Computed values

| compound | method | remark | thermochemical threshold energy at 0 K [eV] |
|---|---|---|---|
| dipolar dissociation (DD) channel e⁻ + SiH2 → H⁻ + [SiH]⁺ + e⁻ (gas phase) | PBE0-D3(BJ)//ωB97X-D3(BJ) | not checked against measurements | 10.58 |
| dipolar dissociation (DD) channel e⁻ + Si(SiH3)F3 → F⁻ + [Si(SiH3)F2]⁺ + e⁻ (gas phase) | PBE0-D3(BJ)//ωB97X-D3(BJ) | not checked against measurements | 10.92 |